DFT results

| Formula | Case | Method | Remark | Result |
|---|---|---|---|---|
| bare W(110) | reaction Ta(NtBu)(NMe2)3 → Ta(NtBu)(NMe2)2* + NMe2* (Ta(NtBu)(NMe2)3 = (tert-butylimido)tris(dimethylamido)tantalum) at a full inhibitor layer of aniline (bound by aniline → C6H6N* + ½ H2; 2.7 per nm²), 1.48 nm² cell, gas at 10 Pa | transition-state theory on rev-vdW-DF2//r2SCAN+rVV10 | not checked against measurements; the inhibitors move aside, over an unknown barrier; the product can fall back, so it assumes a further step that takes 1 s; with estimated vibrations | log10 of the net rate per site in s⁻¹, ignoring competing reactions (150 °C) -17.4; log10 of the net rate per site in s⁻¹, ignoring competing reactions (250 °C) -17.7; log10 of the net rate per site in s⁻¹, ignoring competing reactions (350 °C) -17.9 |
| La2O3(0001) (hexagonal, hydroxylated, 10.0 OH/nm²) | reaction O-H* + HfCl4 → O-HfCl3* + HCl at a full inhibitor layer of aniline (bound by aniline + OH* → C6H6N* + H2O; 3.3 per nm²), 1.20 nm² supercell, gas pressure 10 Pa | transition-state theory on rev-vdW-DF2//r2SCAN+rVV10 | not checked against measurements; from a constrained structure, not a true saddle; the slab has a lower form; the surface has many forms, and lower ones may exist; with estimated vibrations | log10 of the rate constant of the reaction from the adsorbed state in s⁻¹ (250 °C) 2.8 |
| amorphous Al2O3 surface bearing 7.2 OH groups per nm² | reaction C6H15Si* + H2 → C6H16Si + H* at a full inhibitor layer of butyl(dimethylamino)dimethylsilane (bound by SiMe2(nBu)(NMe2) + H* → SiC6H15* + C2H7N; 2.7 per nm²), 1.11 nm² supercell | optB88-vdW//r2SCAN+rVV10 | r2SCAN+rVV10 missed its lab check on layers' densities and losses; one patch of a glass that a learned potential made; the slab has a lower form | activation barrier (from the adsorbed state) 2.41 eV; transition-state energy (relative to the separated reactants) 2.32 eV; reaction energy (from the separated reactants to the adsorbed products) 0.99 eV; reaction energy (from the separated reactants to the separated products) 1.93 eV; desorption energy of the gaseous product 0.94 eV |
| amorphous HfO2 surface bearing 6.7 OH groups per nm² | reaction [CH3S]* + HfCl4 → Cl* + [CH3S]HfCl3 at a full inhibitor layer of methanethiol (bound by MeSH + OH* → CH3S* + H2O; 3.3 per nm²), 1.19 nm² supercell | r2SCAN+rVV10 | not checked against measurements; in the adsorbed product the ligand only bridges to the surface; one patch of a glass that a learned potential made | reaction energy (from the separated reactants to the adsorbed products) -1.21 eV |
| rutile SnO2(110) with 4.7 nm⁻² terminal OH and 4.7 nm⁻² bridging OH | tricarbonyl(trimethylenemethane)ruthenium adsorbed on a full inhibitor layer of (dimethylamino)trimethylsilane (bound by SiMe3(NMe2) + H* → SiC3H9* + C2H7N; 2.3 per nm²), less one molecule per cell,, 1.29 nm² supercell, gas pressure 10 Pa | transition-state theory on rev-vdW-DF2//r2SCAN+rVV10 | not checked against measurements; sensitive to the slab's thickness; with estimated vibrations | log10 of the equilibrium fractional coverage by the intact molecule, ignoring reactions (250 °C) -8.8 |
| pristine Ru(0001) | reaction [C6H5O]* + Hf(NMe2)4 → NMe2* + [C6H5O]Hf(NMe2)3* (Hf(NMe2)4 = tetrakis(dimethylamido)hafnium) at a full inhibitor layer of phenol (bound by phenol → C6H5O* + ½ H2; 2.5 per nm²), 1.57 nm² supercell | optB88-vdW//r2SCAN+rVV10 | not checked against measurements; an unconfirmed saddle | transition-state energy (relative to the separated reactants) 0.29 eV; activation barrier (from the adsorbed state) 1.32 eV |
| bare TiN(100) slab | reaction Ru(tmm)(CO)3 → Ru(tmm)(CO)2* + CO* (Ru(tmm)(CO)3 = tricarbonyl(trimethylenemethane)ruthenium) at a full inhibitor layer of dichlorodimethylsilane (bound by SiMe2Cl2 → SiC2H6Cl* + Cl*; 1.7 per nm²), less one molecule per cell,, 1.78 nm² supercell, gas pressure 10 Pa | transition-state theory on r2SCAN+rVV10 | not checked against measurements; from a constrained structure, not a true saddle; with estimated vibrations | log10 of the reverse rate constant in s⁻¹ (250 °C) 10.4 |
| amorphous SiO2 with 4.1 OH per nm² | reaction O-H* + SiH2I2 → O-SiH2I* + HI at a full inhibitor layer of (dimethylamino)trimethylsilane (bound by SiMe3(NMe2) + H* → SiC3H9* + C2H7N; 2.8 per nm²), less one molecule per cell,, 1.45 nm² cell, gas at 10 Pa | transition-state theory on rev-vdW-DF2//r2SCAN+rVV10 | not checked against measurements; from a constrained structure, not a true saddle; one patch of a glass that a learned potential made; the slab has a lower form; with estimated vibrations | Arrhenius activation energy of the reaction from the adsorbed state (400 °C) 0.92 eV; log10 of the rate constant of the reaction from the adsorbed state in s⁻¹ (400 °C) 5.2; log10 of the reverse rate constant in s⁻¹ (400 °C) 5.2; log10 of the reaction probability per collision (400 °C) -9.2 |
| bare cubic TaN(100), distorted | tetrakis(dimethylamido)hafnium adsorbed on a full inhibitor layer of (dimethylamino)trimethylsilane (bound by SiMe3(NMe2) → SiC5H14N* + ½ H2; 1.9 per nm²), less one molecule per cell,, 1.54 nm² supercell | r2SCAN+rVV10 | not checked against measurements; the ideal slab's distortion is peculiar to this cell | molecular adsorption energy (negative if bound) -1.71 eV |
| pristine Cu(111) | reaction HfCp(NMe2)3 → C11H22HfN3* + H* (by C-H scission; HfCp(NMe2)3 = (cyclopentadienyl)tris(dimethylamido)hafnium) at a full inhibitor layer of octylphosphonic acid (bound by OctPO3H2 → PC8H18O3* + ½ H2; 5.4 per nm²), less one molecule per cell,, 1.48 nm² supercell | rev-vdW-DF2//r2SCAN+rVV10 | not checked against measurements; a surface atom is drawn up, over an unknown barrier; from a constrained structure, not a true saddle; its electronic state is in doubt; the reference layer relaxed to a lower form | transition-state energy (relative to the separated reactants) 4.25 eV; activation barrier (from the adsorbed state) 4.78 eV; shift of the transition-state energy by the inhibitor (inhibited less uninhibited surface, each at its best site) 4.59 eV |
| pristine Mo(110) | MoCl5 adsorbed on a full inhibitor layer of hexanethiol (bound by HexSH → C6H13S* + ½ H2; 5.9 per nm²), 1.54 nm² supercell | transition-state theory on rev-vdW-DF2//r2SCAN+rVV10 | not checked against measurements; each molecule is taken to wait as the bound ion; the adsorbed precursor is ionized, so this holds only at about one per cell; with estimated vibrations | Arrhenius activation energy of molecular desorption (400 °C) 1.00 eV; log10 of the rate constant of molecular desorption in s⁻¹ (250 °C) 7.2; log10 of the rate constant of molecular desorption in s⁻¹ (400 °C) 9.4; log10 of the rate constant of molecular desorption in s⁻¹ (550 °C) 10.7 |
| amorphous TiO2 with adsorbed O-MoH(C5H5)2* (OH density 4.1 per nm²) from the reaction of molybdenocene dihydride with O-H* that releases H2 | reaction MoH(C5H5)2* + H2 → MoH2(C5H5)* + CpH, 1.46 nm² supercell, gas pressure 10 Pa | transition-state theory on r2SCAN+rVV10 | not checked against measurements; a lower path may exist; one patch of a glass that a learned potential made; the adsorbed and transition states count from slightly different forms of the surface; the reference surface relaxed to a lower form; the surface rearranged as it relaxed; with estimated vibrations | log10 of the prefactor of the reaction from the adsorbed state in s⁻¹ (250 °C) 9.7; log10 of the rate constant of the reaction from the adsorbed state in s⁻¹ (250 °C) -5.7 |